Computed values

Calculations on the neutral cadmium vacancy (site 2 of 7) in Cd7Se2Te5 [R3m, No. 160] (42-atom cell) with r2SCAN yield an avg. 1NN radial relaxation around the defect (+ outward, − inward) of -0.260 Å and a largest atomic shift in the host crystal of 0.293 Å.
With r2SCAN, we obtain for the neutral gold vacancy in Fe2Pd5Au [Pbam, No. 55] (32-atom cell) an avg. 1NN radial relaxation around the defect (+ outward, − inward) of -0.080 Å and a largest atomic shift in the host crystal of 0.155 Å.
With r2SCAN, we obtain for a neutral Mg-on-La antisite in MgLa2VO6 [R-3] (30-atom cell) an avg. 1NN radial relaxation around the defect (+ outward, − inward) of -0.272 Å and a largest atomic shift in the host crystal of 0.293 Å.
With r2SCAN+D3(BJ), we obtain for a neutral tellurium-on-titanium antisite in TiTe2 [R-3m, No. 166] (36-atom cell) an avg. 1NN radial relaxation around the defect (+ outward, − inward) of 0.164 Å and a largest atomic shift in the host crystal of 0.188 Å.
With r2SCAN, we obtain for a neutral B vacancy in YB2C2 [P4/mbm] (40-atom cell) an avg. 1NN radial relaxation around the defect (+ outward, − inward) of 0.095 Å and a largest atomic shift in the host crystal of 0.222 Å.
With r2SCAN+D3(BJ), we obtain for the neutral selenium vacancy (site 5 of 5) in TaSn4Se10 [P-3m1, No. 164] (45-atom cell) an avg. 1NN radial relaxation around the defect (+ outward, − inward) of 0.046 Å.
Calculations on a neutral Pd-on-Nb antisite (8-fold site) in Ta5Nb4Pd [P4/mmm] (40-atom cell) with r2SCAN yield an avg. 1NN radial relaxation around the defect (+ outward, − inward) of 0.004 Å and a largest atomic shift in the host crystal of 0.032 Å.
Calculations on the neutral tantalum vacancy in TaWMo2N4 [P-3m1, No. 164] (32-atom cell) with r2SCAN yield an avg. 1NN radial relaxation around the defect (+ outward, − inward) of 0.011 Å and a largest atomic shift in the host crystal of 0.090 Å.
With PBEsol, we obtain for the neutral platinum vacancy (next to 2 Co, 6 Ni and 4 Pt) in CoPt6Ni5 [P4/mmm, No. 123] (48-atom cell) an avg. 1NN radial relaxation around the defect (+ outward, − inward) of -0.058 Å and a largest atomic shift in the host crystal of 0.066 Å.
Calculations on the neutral sulfur vacancy (site 2 of 4) in InGa7Se4S4 [Pm, No. 6] (32-atom cell) with r2SCAN+D3(BJ) yield an avg. 1NN radial relaxation around the defect (+ outward, − inward) of -0.142 Å and a largest atomic shift in the host crystal of 0.344 Å.
With r2SCAN, we obtain for the neutral manganese vacancy (site 1 of 2) in Mn2CrGeS6 [R3, No. 146] (30-atom cell) an avg. 1NN radial relaxation around the defect (+ outward, − inward) of 0.060 Å and a largest atomic shift in the host crystal of 0.434 Å.
Calculations on the neutral strontium vacancy (next to 5 Pd and 3 Si) in Sr3Pd3Si [P-1, No. 2] (28-atom cell) with r2SCAN yield an avg. 1NN radial relaxation around the defect (+ outward, − inward) of 0.001 Å and a largest atomic shift in the host crystal of 1.738 Å.
With r2SCAN, we obtain for the neutral lanthanum vacancy (14-fold site) in La3Ir4P4 [Immm, No. 71] (33-atom cell) an avg. 1NN radial relaxation around the defect (+ outward, − inward) of -0.048 Å and a largest atomic shift in the host crystal of 0.249 Å.
With r2SCAN, we obtain for the neutral lanthanum vacancy (next to 1 La, 12 Ni and 3 Sc) in La3ScNi8 [Cm, No. 8] (36-atom cell) an avg. 1NN radial relaxation around the defect (+ outward, − inward) of -0.179 Å and a largest atomic shift in the host crystal of 0.924 Å.
With r2SCAN, we obtain for the neutral sodium vacancy in Rb5NaO2Te [P4/mmm, No. 123] (36-atom cell) an avg. 1NN radial relaxation around the defect (+ outward, − inward) of 0.381 Å and a largest atomic shift in the host crystal of 0.381 Å.
Calculations on a neutral Nb-on-V antisite in Ta2NbVN4 [Pmm2] (32-atom cell) with r2SCAN yield an avg. 1NN radial relaxation around the defect (+ outward, − inward) of 0.033 Å and a largest atomic shift in the host crystal of 0.034 Å.
With r2SCAN, we obtain for the neutral gold vacancy (4-fold site) in Sr2Au3Zn4Sn [P-4m2, No. 115] (30-atom cell) an avg. 1NN radial relaxation around the defect (+ outward, − inward) of 0.035 Å and a largest atomic shift in the host crystal of 0.159 Å.
Calculations on a neutral aluminum-on-iridium antisite in Ir2Al3 [P-3m1, No. 164] (45-atom cell) with r2SCAN yield an avg. 1NN radial relaxation around the defect (+ outward, − inward) of 0.072 Å and a largest atomic shift in the host crystal of 0.227 Å.
With r2SCAN, we obtain for the neutral hafnium vacancy in Hf4TiCN4 [I4/m, No. 87] (30-atom cell) an avg. 1NN radial relaxation around the defect (+ outward, − inward) of 0.099 Å and a largest atomic shift in the host crystal of 0.127 Å.
Calculations on the neutral zinc vacancy in HgZnSTe [I2_12_12_1, No. 24] (32-atom cell) with HSE06 (remark: doubtful: the result may have an error that comes from the set-up or the analysis) yield an avg. 1NN radial relaxation around the defect (+ outward, − inward) of 0.202 Å.
Calculations on the neutral tellurium vacancy (next to 1 Mo and 2 Ta) in TaMo3Se6Te2 [Cm, No. 8] (24-atom cell) with r2SCAN+rVV10 yield an avg. 1NN radial relaxation around the defect (+ outward, − inward) of -0.185 Å and a largest atomic shift in the host crystal of 0.232 Å.
Calculations on the neutral calcium vacancy in BaCaZn2Ge2 [P-3m1, No. 164] (24-atom cell) with r2SCAN yield an avg. 1NN radial relaxation around the defect (+ outward, − inward) of -0.053 Å and a largest atomic shift in the host crystal of 0.141 Å.
Calculations on the neutral nitrogen vacancy (next to 2 Ca, 3 Hf and 1 Sc) in CaScHf2N4 [Imma, No. 74] (32-atom cell) with r2SCAN yield an avg. 1NN radial relaxation around the defect (+ outward, − inward) of 0.066 Å and a largest atomic shift in the host crystal of 0.130 Å.
With r2SCAN, we obtain for the neutral antimony vacancy (site 6 of 6) in Ga2Al2AsSb3 [Pm, No. 6] (32-atom cell) an avg. 1NN radial relaxation around the defect (+ outward, − inward) of -0.242 Å and a largest atomic shift in the host crystal of 0.993 Å.
With r2SCAN, we obtain for a neutral Ti vacancy (site 3 of 5) in Ti5Pt4NiGe5 [Cm] (45-atom cell) an avg. 1NN radial relaxation around the defect (+ outward, − inward) of -0.041 Å and a largest atomic shift in the host crystal of 0.053 Å.
Calculations on the neutral aluminum vacancy in Ta3Ru2Al [P4/mmm, No. 123] (24-atom cell) with r2SCAN yield an avg. 1NN radial relaxation around the defect (+ outward, − inward) of -0.004 Å and a largest atomic shift in the host crystal of 0.065 Å.
Calculations on a neutral rhodium-on-gallium antisite (next to 3 Pd, 2 Rh and 6 Ti) in Ti2RhPdGa2 [P-6m2, No. 187] (36-atom cell) with r2SCAN yield an avg. 1NN radial relaxation around the defect (+ outward, − inward) of -0.017 Å and a largest atomic shift in the host crystal of 0.139 Å.
Calculations on a neutral Sn vacancy (site 1 of 4) in Y3Sn7 [Cmmm] (30-atom cell) with r2SCAN yield an avg. 1NN radial relaxation around the defect (+ outward, − inward) of -0.051 Å and a largest atomic shift in the host crystal of 0.087 Å.
With r2SCAN, we obtain for the neutral mercury vacancy in Tl2HgSiSe4 [I-42m, No. 121] (32-atom cell) an avg. 1NN radial relaxation around the defect (+ outward, − inward) of 0.038 Å and a largest atomic shift in the host crystal of 0.632 Å.
Calculations on a neutral Sn-on-Pb antisite in PbSnTe2 [Pmma] (32-atom cell) with r2SCAN yield an avg. 1NN radial relaxation around the defect (+ outward, − inward) of -0.045 Å and a largest atomic shift in the host crystal of 0.057 Å.
Calculations on a neutral Ta vacancy (site 3 of 3) in ZrTa5Mo6 [C2/m] (24-atom cell) with r2SCAN yield an avg. 1NN radial relaxation around the defect (+ outward, − inward) of -0.040 Å and a largest atomic shift in the host crystal of 0.078 Å.
With r2SCAN, we obtain for a neutral ruthenium-on-cobalt antisite (next to 8 Al, 4 Co and 2 Ru) in RuCoAl2 [Pmm2, No. 25] (24-atom cell) an avg. 1NN radial relaxation around the defect (+ outward, − inward) of 0.019 Å and a largest atomic shift in the host crystal of 0.033 Å.